RbKMgH$_4$ (I4mm, no. 107), at 10 GPa | HSE06+BSE | binding energy of the lowest direct exciton 0.506 eV | refractive index at 589 nm with excitons 2.038
InHf$_2$Ti (P4/mmm, no. 123) | r²SCAN | density 10.37 g/cm³ | mean distance to the nearest neighbour 3.021 Å | lattice constant a 3.047 Å | lattice constant c 8.965 Å | mean distance from the In site to its 12 nearest neighbours 3.155 Å
ordered Ba$_{0.75}$Ca$_{0.25}$Se (Cmmm, no. 65) | LDA | hole mass (harmonic mean over directions) 0.413 m_e | shear modulus (Hill average) 25.86 GPa | Young's modulus (Hill average) 65.45 GPa | Poisson's ratio (Hill average) 0.265 | longitudinal speed of sound in a polycrystal 4.008 km/s | transverse speed of sound in a polycrystal 2.265 km/s
ZrPdNiSi$_2$ (I$\bar{4}$m2, no. 119) | HSE06 | bulk modulus 178 GPa
monoclinic silver(I) carbonate, +0.75% biaxial strain in the (010) plane | HSE06 (remark: without LO-TO splitting) | highest zone-center phonon frequency 1559 cm⁻¹
IrAsTe (Pmn2$_1$, no. 31) | HISS | volume 20.1 Å³ per atom
ScAlCl$_6$ (C2, no. 5) | r2SCAN+D3(BJ) (remark: without LO-TO splitting) | highest zone-center phonon frequency 399 cm⁻¹
In$_2$GaAsP$_2$ (I$\bar{4}$m2, no. 119) | PET-MAD-S 1.6 (machine-learned potential) | formation energy -0.39 eV per atom